First-principles data

- MgSiNSb (P3m1), +2% uniaxial strain along [0001]: DFT (PBEsol) average volume per atom 19.8 Å³ per atom